When a C atom (in C3H6O2; bonded to 2 O and C, and to Si of the surface) of reacted EtCOOH (inserted into a surface Si-Si bond) on silicon (100) surface in the 2×1 reconstruction with one chlorine atom bonded to each dimer atom (areal coverage of 0.85 per square nanometer) is calculated with PBEsol ΔSCF on r²SCAN+rVV10 geometries (remark: not checked against measurements; other products may be lower), the core-level C 1s binding-energy shift (relative to C bonded to 2 O and C in gaseous EtCOOH) is -2.47 eV.
We ran r²SCAN ΔSCF on r²SCAN+rVV10 geometries on a C atom (in C2H6N; bonded to 3 H and N; one of 2 alike) of reacted ZrCp(NMe2)3 (split into C9H17N2Zr (on Ir) and C2H6N (on Ir)) on bare Ir(111) (coverage 0.98 per nm²) (remark: not checked against measurements; other products may be lower) and found that its C 1s BE shift (adsorbate-free surface WF added, ref. C bonded to 3 H and N in ZrCp(NMe2)3 gas) is -0.03 eV, its initial-state part of the C 1s shift (relative to C bonded to 3 H and N in gaseous ZrCp(NMe2)3, after adding the adsorbate-free surface's work function) is 2.26 eV and its final-state (screening) part of the C 1s shift (relative to C bonded to 3 H and N in gaseous ZrCp(NMe2)3, after adding the adsorbate-free surface's work function) is -2.29 eV.